Calculated properties

At the GGA-PBEsol level, trigonal CaZn2P2 [P-3m1] ((11-20) biaxial strain, ε = +0.75%) shows a hole mass (harmonic mean over directions) of 0.217 m_e, an energy relative to the unstrained cell of 0.883 meV/atom and a mean in-plane stress, positive in tension of 1.177 GPa.
According to GGA-PBE, Zn3SSeTe [Imm2] has a hole mass (harmonic mean over directions) of 0.230 m_e.
At the GGA-PBEsol level, cubic Na2LiAlH6 [Fm-3m] ([110] axis strained uniaxially by -2%) (remark: doubtful) shows a hole mass (harmonic mean over directions) of 0.589 m_e.
At the GGA-PBEsol level, orthorhombic GaAl2Sb3 [Imm2] shows a hole mass (harmonic mean over directions) of 0.127 m_e.
At the r²SCAN level, tetragonal LuBi2O4Cl [P4/mmm] shows a hole mass (harmonic mean over directions) of 0.903 m_e, a shear modulus (Hill average) of 44.28 GPa, a Young's modulus (Hill average) of 112.5 GPa, an elastic constant C11 of 190.6 GPa and an elastic constant C12 of 105.2 GPa.
According to PBE+D3, MgZnTe2 [P3m1] (+1.2% biaxial strain in the (0001) plane) has a hole mass (harmonic mean over directions) of 0.310 m_e, an energy relative to the unstrained cell of 2.063 meV/atom and a mean in-plane stress, positive in tension of 0.913 GPa.
At the PBE+D3(BJ) level, monoclinic CuBiCl4 [C2/m] (remark: doubtful) shows a hole mass (harmonic mean over directions) of 2.343 m_e.
At the PBE+D3(BJ) level, monoclinic WSSe [Cm] shows a hole mass (harmonic mean over directions) of 0.745 m_e.